{"formula": "second intermediate of Si-O bond breaking in the aqueous etching of SiO2 by H3PO4 (modeled with the SiF3-OSiH3 cluster)", "case": "2 further explicit waters, etchant at 1 mol/L, associative path; at this point: adduct", "xc": "B3LYP-D4/C-PCM", "Si–O distance to the leaving group [angstrom]": 1.741}
{"formula": "third intermediate (INT3) in the aqueous cleavage of the Si-O bond of Si(OSiH3)F2-OSiH3, a cluster model of SiO2, by the HF2⁻ anion", "case": "4 further explicit waters, etchant at 1 mol/L, associative path; at this point: adduct", "xc": "B3LYP-D4/C-PCM", "Si–O distance to the leaving group [angstrom]": 1.905}
{"formula": "third transition state in the aqueous cleavage of the Si-O bond of Si(CF3)(OH)2-OSiH3 (a cluster model of a low-k film or a silane's monolayer) by H3PO4", "case": "3 further explicit waters, etchant at 1 mol/L, associative path; at this point: Si-O breaks", "xc": "B3LYP-D4/C-PCM", "Si–O distance to the leaving group [angstrom]": 2.245, "magnitude of the imaginary frequency ν‡ [cm-1]": 106}
{"formula": "first transition state (TS1) for HF2⁻ attack on SiF3-OSi(OH)3 (a cluster representing SiO2) leading to Si–O bond rupture in water", "case": "no further explicit waters, etchant at 1 mol/L, associative path; at this point: Si-F forms and H transfer", "xc": "B3LYP-D4/C-PCM", "Si–O distance to the leaving group [angstrom]": 1.587, "magnitude of the imaginary frequency ν‡ [cm-1]": 87, "length of the forming Si–F bond [angstrom]": 2.434, "∠(incoming group···central atom–leaving group) [deg]": 82}
{"formula": "INT2 structure on the aqueous-phase pathway for Si–O scission of SiF3-OSi(OH)3 (a molecular model of SiO2) by the OH⁻ anion", "case": "1 further explicit water, etchant at 1 mol/L, associative path; at this point: adduct", "xc": "B3LYP-D4/C-PCM", "Si–O distance to the leaving group [angstrom]": 1.711}
{"formula": "third transition state in the aqueous cleavage of the Si-O bond of SiH(SiH3)2-OH (a cluster model of silicon) by water", "case": "3 further explicit waters, in pure water, associative path; at this point: Si-O breaks", "xc": "B3LYP-D4/C-PCM", "Si–O distance to the leaving group [angstrom]": 1.904, "magnitude of the imaginary frequency ν‡ [cm-1]": 72}
{"formula": "fifth transition state in the aqueous cleavage of the Si-O bond of Si(OH)3-OSi(CH3)3 (a cluster model of a silylated oxide or low-k film) by H3PO4", "case": "3 further explicit waters, etchant at 1 mol/L, associative path; at this point: Si-O breaks", "xc": "B3LYP-D4/C-PCM", "Si–O distance to the leaving group [angstrom]": 2.246, "magnitude of the imaginary frequency ν‡ [cm-1]": 118}
{"formula": "fifth transition state in the aqueous cleavage of the Si-O bond of Si(NH2)(OH)2-OSiH3 (a cluster model of silicon oxynitride) by H3PO4 with H3O⁺", "case": "3 further explicit waters, etchant at 1 mol/L, its parts already together, associative path; at this point: H transfer", "xc": "B3LYP-D4/C-PCM", "Si–O distance to the leaving group [angstrom]": 1.831, "magnitude of the imaginary frequency ν‡ [cm-1]": 432}
{"formula": "Si(OH)3-OSi(CH3)3 dissolved in water", "case": "before the bond indicated by the dash is attacked", "xc": "B3LYP-D4/C-PCM", "Si–O distance to the leaving group [angstrom]": 1.610}
{"formula": "the second transition state in the aqueous cleavage of the Si-O bond of SiF3-OSi(OH)3 (a cluster model of SiO2) by H3PO4", "case": "4 further explicit waters, etchant at 1 mol/L, associative path; at this point: Si-O forms", "xc": "B3LYP-D4/C-PCM", "Si–O distance to the leaving group [angstrom]": 1.685, "magnitude of the imaginary frequency ν‡ [cm-1]": 73, "length of the forming Si–O bond [angstrom]": 2.899, "∠(incoming group···central atom–leaving group) [deg]": 74}
{"formula": "the second transition state in the aqueous cleavage of the Si-O bond of Si(OH)3-OSi(OH)3 (a cluster model of SiO2) by H3PO4", "case": "2 further explicit waters, etchant at 1 mol/L, associative path; at this point: H transfer", "xc": "B3LYP-D4/C-PCM", "Si–O distance to the leaving group [angstrom]": 1.849, "magnitude of the imaginary frequency ν‡ [cm-1]": 526}
{"formula": "TS2 for OH⁻-mediated Si–O bond cleavage of Si(CH3)F2–OSiH3 in water, a cluster model of a low-k organosilicate", "case": "3 further explicit waters, etchant at 1 mol/L, associative path; at this point: Si-O breaks", "xc": "B3LYP-D4/C-PCM", "Si–O distance to the leaving group [angstrom]": 2.686, "magnitude of the imaginary frequency ν‡ [cm-1]": 67}
{"formula": "second transition state in the aqueous cleavage of the Si-O bond of Si(OH)3-OC2H5 (a cluster model of deposited SiO2) by HF", "case": "3 further explicit waters, etchant at 1 mol/L, associative path; at this point: 2 H transfers", "xc": "B3LYP-D4/C-PCM", "Si–O distance to the leaving group [angstrom]": 1.752, "magnitude of the imaginary frequency ν‡ [cm-1]": 679}
{"formula": "the second intermediate in the aqueous cleavage of the Si-O bond of Si(OSiH3)(OH)2-OH (a cluster model of SiO2) by HF with HCl", "case": "3 further explicit waters, etchant at 1 mol/L, its parts already together, associative path; at this point: adduct", "xc": "B3LYP-D4/C-PCM", "Si–O distance to the leaving group [angstrom]": 1.864, "d(Si–F) of the new bond [angstrom]": 1.705, "new bond–leaving group bond angle [deg]": 179}
{"formula": "intermediate in the aqueous cleavage of the Si-O bond of Si(CH2OH)(OH)2-OSiH3 (a cluster model of a low-k film or a silane's monolayer) by water", "case": "3 further explicit waters, in pure water, associative path; at this point: adduct", "xc": "B3LYP-D4/C-PCM", "Si–O distance to the leaving group [angstrom]": 1.796}
{"formula": "the third transition state in the aqueous cleavage of the Si-O bond of Si(OH)3-OH by HF2⁻", "case": "6 further explicit waters, etchant at 1 mol/L, associative path; at this point: Si-O breaks", "xc": "B3LYP-D4/C-PCM", "Si–O distance to the leaving group [angstrom]": 2.262, "magnitude of the imaginary frequency ν‡ [cm-1]": 145}
{"formula": "second transition state in the aqueous cleavage of the Si-O bond of SiF3-OZr(OH)3 (a cluster model of a silicate of Zr) by HF", "case": "3 further explicit waters, etchant at 1 mol/L, associative path; at this point: 2 H transfers", "xc": "B3LYP-D4/C-PCM", "Si–O distance to the leaving group [angstrom]": 1.645, "magnitude of the imaginary frequency ν‡ [cm-1]": 472}
{"formula": "second intermediate of the SiF3–OSi(OH)3 cluster (modelling SiO2) during acid hydrolysis of its Si–O bond with H3O⁺ in water", "case": "1 further explicit water, etchant at 1 mol/L, associative path; at this point: adduct", "xc": "B3LYP-D4/C-PCM", "Si–O distance to the leaving group [angstrom]": 2.040}
{"formula": "the second transition state in the aqueous cleavage of the Si-O bond of Si(OSiH3)(OH)2-OH (a cluster model of SiO2) by OH⁻", "case": "3 further explicit waters, etchant at 1 mol/L, associative path; at this point: Si-O breaks and H transfer", "xc": "B3LYP-D4/C-PCM", "Si–O distance to the leaving group [angstrom]": 2.357, "magnitude of the imaginary frequency ν‡ [cm-1]": 197}
{"formula": "first transition state (TS1) for OH⁻ attack on SiF3-OSi(OH)3 (a cluster representing SiO2) leading to Si–O bond rupture in water", "case": "no further explicit waters, etchant at 1 mol/L, associative path; at this point: Si-O forms and H transfer", "xc": "B3LYP-D4/C-PCM", "Si–O distance to the leaving group [angstrom]": 1.578, "magnitude of the imaginary frequency ν‡ [cm-1]": 89, "length of the forming Si–O bond [angstrom]": 2.585, "∠(incoming group···central atom–leaving group) [deg]": 82}
{"formula": "second transition state in the aqueous acid hydrolysis of the Si-O bond of Si(OH)F2-OSiH3 (a cluster model of SiO2) by H3O⁺", "case": "6 further explicit waters, etchant at 1 mol/L, associative path; at this point: H transfer", "xc": "B3LYP-D4/C-PCM", "Si–O distance to the leaving group [angstrom]": 1.653, "magnitude of the imaginary frequency ν‡ [cm-1]": 353}
{"formula": "second transition state in the aqueous cleavage of the Si-O bond of Si(CH3)2-O in the ring Si(CH3)2O(SiH2O) (a cluster model of a low-k organosilicate) by H3PO4", "case": "3 further explicit waters, etchant at 1 mol/L, associative path; at this point: 2 H transfers", "xc": "B3LYP-D4/C-PCM", "Si–O distance to the leaving group [angstrom]": 1.829, "magnitude of the imaginary frequency ν‡ [cm-1]": 356}
{"formula": "protonolysis reaction SiF(OH)3(g) + H2O(g) → Si(OH)4(g) + HF(g)", "xc": "ωB97X-D3(BJ)", "length of the newly formed Si–O bond in the first product [angstrom]": 1.64, "BO_Mayer(Si–O) of the new bond in product 1": 1.25, "partial atomic charge (Hirshfeld) on Si in product 1 [e]": 0.57, "length of the new hydrogen–fluorine bond in the second reaction product [angstrom]": 0.93, "MBO of the newly formed H–F bond in product 2": 0.97}
{"formula": "fifth transition state in the aqueous cleavage of the Si-O bond of Si(NH2)2(OH)-OSiH3 (a cluster model of silicon oxynitride) by H3PO4 with H3O⁺", "case": "3 further explicit waters, etchant at 1 mol/L, its parts already together, associative path; at this point: Si-O forms", "xc": "B3LYP-D4/C-PCM", "Si–O distance to the leaving group [angstrom]": 1.665, "magnitude of the imaginary frequency ν‡ [cm-1]": 89, "length of the forming Si–O bond [angstrom]": 2.769, "∠(incoming group···central atom–leaving group) [deg]": 172}